Simulation summary

We ran a search for hops corrected in HSE06 (with a learned potential, which alone relaxed some or all structures) on N-Nb₂O₅ (remark: here with no correction for the supercell's size) and found that its O vacancy migration barrier along the lowest-energy path (HSE06) is 0.80 eV.
We ran HSE06 (on a learned potential's structures, which DFT didn't relax again where its forces were small, with any size correction from that potential's own relaxations, and in HSE06's lattice) on monoclinic HfO₂ (P2₁/c) (remark: here with no correction for the supercell's size) and found that its O vacancy migration barrier along the lowest-energy path (HSE06) is 0.85 eV.
When ordoñezite (ZnSb₂O₆) is calculated with HSE06 (on a learned potential's structures, which DFT didn't relax again where its forces were small, with any size correction from that potential's own relaxations, and in HSE06's lattice) (remark: here with no correction for the supercell's size), the O vacancy migration barrier along the lowest-energy path (HSE06) is 1.20 eV.
When orthorhombic SrMnO₂I (Cmcm) is calculated with a search for hops corrected in HSE06 (with a learned potential, which alone relaxed some or all structures) (remark: here with no correction for the supercell's size), the O vacancy migration barrier along the lowest-energy path (HSE06) is 1.55 eV.
When perovskite TbCrO₃ is calculated with HSE06 (on a learned potential's structures, which DFT didn't relax again where its forces were small, with any size correction from that potential's own relaxations, and in HSE06's lattice) (remark: here with no correction for the supercell's size), the O vacancy migration barrier along the lowest-energy path (HSE06) is 0.98 eV.
We ran HSE06 (on a learned potential's structures, which DFT didn't relax again where its forces were small, with any size correction from that potential's own relaxations, and in HSE06's lattice) on rhombohedral BaTiO₃ (remark: here with no correction for the supercell's size) and found that its O vacancy migration barrier along the lowest-energy path (HSE06) is 0.40 eV.
When Fe2WO6 (Pbcn) is calculated with HSE06 (on a learned potential's structures, which DFT didn't relax again where its forces were small, with any size correction from that potential's own relaxations, and in HSE06's lattice) (remark: here with no correction for the supercell's size), the O vacancy migration barrier along the lowest-energy path (HSE06) is 1.31 eV.
When orthorhombic BaBi₂Ta₂O₉ (Fmm2) is calculated with HSE06 (on a learned potential's structures, which DFT didn't relax again where its forces were small, with any size correction from that potential's own relaxations, and in HSE06's lattice) (remark: here with no correction for the supercell's size), the O vacancy migration barrier along the lowest-energy path (HSE06) is 0.68 eV.
We ran a search for hops corrected in HSE06 (with a learned potential, which alone relaxed some or all structures) on orthorhombic HfTiO₄ (P2₁2₁2) (remark: here with no correction for the supercell's size) and found that its O vacancy migration barrier along the lowest-energy path (HSE06) is 1.30 eV.
We ran a search for hops corrected in HSE06 (with a learned potential, which alone relaxed some or all structures) on triclinic Li₆Mn₁₅O₃₂ (P1̄) and found that its O vacancy migration barrier along the lowest-energy path (HSE06) is 2.09 eV.
We ran a search for hops corrected in HSE06 (with a learned potential, which alone relaxed some or all structures) on rhombohedral Sr₂PdTiO₆ (R3̄) (ion: O, by: vacancy, directions: 1) (remark: here with no correction for the supercell's size) and found that its O vacancy migration barrier along the lowest-energy path (HSE06) is 0.92 eV.